We ran HSE06 ΔSCF on a Si atom (bonded to 3 Si at 2.34 to 2.39 Å; 0.0 Å from the defect's centre; 0.8 Å into the Si from the interface) at a Si dangling bond (backed by three Si, a centre of the Pb family) (charge -1; 0.8 Å into the Si from the interface) in a stack of SiO2/Si(001) stack (remark: atoms' shifts narrowly missed their lab check; one small model of the interface; the frozen core made Si's shifts 12% too large in test molecules) and found that its core-level Si 2p binding-energy shift (relative to the same atom without the defect) is -1.64 eV.